Crystal & Space group & System & Method & Remark & Result \\
\hline
alpha-quartz SiO2 & P3221 & As on Si's site next to interstitial H, charge 0, C1 symmetry, local vibrational mode: the 3rd highest of 4, in a phonon gap & r2SCAN meta-GGA & its lab check passed, but had no case like this & harmonic wavenumber 920 cm-1; harmonic wavenumber (D in place of the defect's H) 916 cm-1 \\
monoclinic hafnium oxide & P2$_{1}$/c & (C$_\text{O}$ + C$_\text{O}$) complex, charge +2, at a 3-fold site of O, C1 symmetry, local vibrational mode: the only one, mainly a stretch of C-C & r2SCAN meta-GGA & its lab check passed, but had no case like this & harmonic wavenumber 1915 cm-1; harmonic wavenumber (¹³C in place of ¹²C at both of the defect's C) 1839 cm-1 \\
clean (111) surface of copper & - & band of the S-C stretch of CH2 bonded to C and S (mixed with the skeletal bend at CH2 bonded to C and S; one mode per cell) at the reacting site after the step EtSH → SEt* + H* (EtSH dissociates at a bond to H), 0.9 nm² cell & GGA-PBEsol & such values missed their lab check in r2SCAN+rVV10; the product may have lower forms & harmonic wavenumber 604 cm-1 \\
diamond cubic silicon & - & F$_\text{i}$, charge +1, C2 symmetry, local vibrational mode: the only one, an asymmetric Si-F-Si stretch & RPBE at r2SCAN's lattice & - & harmonic wavenumber (64-site cell, one k-point) 561 cm-1 \\
Ge(110) covered with hydrogen except at the reacting site & - & band of the rock of SiH3 bonded to Ge (2 modes per cell) at the reacting site after the step SiH4(g) → SiH3* + H* (at two bonded surface atoms (bare Ge and bare Ge)), 1.4 nm² cell & GGA-PBEsol & the product may have lower forms & harmonic wavenumber (intensity-weighted mean) 471 cm-1 \\
β-Si$_{3}$N$_{4}$(0001) surface terminated with 6.0 NH$_{2}$ and 6.0 NH per nm² & - & band of the scissor of NH2 bonded to two Si (one mode per cell) at the reacting site after the step N-MoCl4* + NH3 → N-MoCl3(NH2)* + HCl (earlier: MoCl5 binds at N-H and loses Cl as HCl; one surface proton had also moved), 1.5 nm² cell & r2SCAN+rVV10 & such values missed their lab check in r2SCAN+rVV10; the product may have lower forms & harmonic wavenumber 1591 cm-1; harmonic wavenumber with D in place of H 1159 cm-1 \\
4H-SiC & P63mc & C on Si's site next to C on Si's site, 4H polytype, charge +2, C1 symmetry, local vibrational mode: the 2nd highest of 4 found about its light atoms & RPBE at r2SCAN's lattice & the structure may be metastable in r2SCAN; the structure changed as it relaxed; further local modes may be missing; may lie within the host's longitudinal optical band & harmonic wavenumber 1007 cm-1 \\